First-principles data

When CsKLi2ZrSe4 in #3 is calculated with r2SCAN, the shortest K–neighbor distance in the first coordination shell is 3.539 Å and the maximum distance from K to its first-shell neighbors is 4.522 Å.